Simulation summary

RbCeAuSe3 in Cmcm
functional: r2SCAN+rVV10
mean Bader charge (Rb): 0.81 e
mean Bader charge (Ce): 1.83 e
mean Bader charge (Au): -0.16 e
mean Bader charge (Se): -0.83 e

samarium cobalt boride SmCo₁₂B₆ in R-3m
functional: r2SCAN
mean Bader charge (Sm): 1.72 e
mean Bader charge (Co): 0.05 e
mean Bader charge (B): -0.38 e

Sr2Mg12Pt7 in P-6
functional: r2SCAN
mean Bader charge (Sr): 1.39 e
mean Bader charge (Mg): 1.52 e
mean Bader charge (Pt): -3.01 e

barium neptunium iodide Ba₂NpI₈ in C2/m
functional: r2SCAN+U
mean Bader charge (Ba): 1.54 e
mean Bader charge (Np): 1.93 e
mean Bader charge (I): -0.63 e

yttrium magnesium tin carbide Y₂MgSnC in P4/mmm
functional: r2SCAN
mean Bader charge (Y): 1.68 e
mean Bader charge (Mg): 1.57 e
mean Bader charge (Sn): -2.30 e
mean Bader charge (C): -2.62 e

magnesium cadmium telluride MgCd₃Te₄ in Amm2
functional: r2SCAN+rVV10
mean Bader charge (Mg): 1.60 e
mean Bader charge (Cd): 0.61 e
mean Bader charge (Te): -0.86 e

Pd₆BP in R-3
functional: r2SCAN
mean Bader charge (Pd): -0.09 e
mean Bader charge (B): 0.30 e
mean Bader charge (P): 0.23 e

Cd2OSe in I-42d
functional: r2SCAN
mean Bader charge (Cd): 1.02 e
mean Bader charge (O): -1.20 e
mean Bader charge (Se): -0.83 e

FeSbO₂ in R-3m
functional: r2SCAN+U
mean Bader charge (Fe): 1.78 e
mean Bader charge (Sb): 0.85 e
mean Bader charge (O): -1.31 e

strontium calcium silicide Sr₉CaSi₆ in I4/m
functional: r2SCAN
mean Bader charge (Sr): 1.27 e
mean Bader charge (Ca): 1.29 e
mean Bader charge (Si): -2.12 e

intermetallic Sr₂CaGa in P4/mmm
functional: r2SCAN
mean Bader charge (Sr): 1.13 e
mean Bader charge (Ca): -0.35 e
mean Bader charge (Ga): -1.91 e

C₁₀H₁₇N₇O₂ in P-1
functional: r2SCAN+rVV10
mean Bader charge (C): 0.67 e
mean Bader charge (H): 0.07 e
mean Bader charge (O): -0.54 e
mean Bader charge (N): -0.96 e

intermetallic Mg₂CuGa₆ in C2/m
functional: r2SCAN
mean Bader charge (Mg): 1.57 e
mean Bader charge (Cu): -0.56 e
mean Bader charge (Ga): -0.43 e

intermetallic La₄ScPd₁₅ in P4/mmm
functional: r2SCAN
mean Bader charge (La): 1.47 e
mean Bader charge (Sc): 1.67 e
mean Bader charge (Pd): -0.50 e

intermetallic ZrTi₄Ni₂ in Cmmm
functional: r2SCAN
mean Bader charge (Zr): 1.25 e
mean Bader charge (Ti): 0.60 e
mean Bader charge (Ni): -1.71 e

intermetallic YMg₅Pd₂ in Immm
functional: r2SCAN
mean Bader charge (Y): 1.68 e
mean Bader charge (Mg): 1.16 e
mean Bader charge (Pd): -3.74 e

CuNiS2 in Cmc21
functional: r2SCAN
mean Bader charge (Cu): 0.54 e
mean Bader charge (Ni): 0.70 e
mean Bader charge (S): -0.62 e

intermetallic La₆FeIn₂ in I4/mmm
functional: r2SCAN
mean Bader charge (La): 0.84 e
mean Bader charge (Fe): -1.37 e
mean Bader charge (In): -1.82 e

hafnium zirconium niobium germanide HfZrNb₂Ge₂ in I4mm
functional: r2SCAN
mean Bader charge (Hf): 1.37 e
mean Bader charge (Zr): 1.38 e
mean Bader charge (Nb): 0.37 e
mean Bader charge (Ge): -1.75 e

Cs2EuI2Cl2 in I4/mmm
functional: r2SCAN+rVV10
mean Bader charge (Cs): 0.84 e
mean Bader charge (Eu): 1.53 e
mean Bader charge (I): -0.78 e
mean Bader charge (Cl): -0.82 e

intermetallic BaSr₂Zn₂ in C2/m
functional: r2SCAN
mean Bader charge (Ba): 0.93 e
mean Bader charge (Sr): 0.72 e
mean Bader charge (Zn): -1.18 e

barium iron hydride BaFe₂H₆ in P6/mmm
functional: r2SCAN
mean Bader charge (Ba): 1.45 e
mean Bader charge (Fe): 0.72 e
mean Bader charge (H): -0.48 e

HoNiSn in Pnma
functional: r2SCAN
mean Bader charge (Ho): 1.54 e
mean Bader charge (Ni): -0.85 e
mean Bader charge (Sn): -0.69 e

intermetallic BaAu₃Sn in I4mm
functional: r2SCAN
mean Bader charge (Ba): 1.40 e
mean Bader charge (Au): -0.62 e
mean Bader charge (Sn): 0.46 e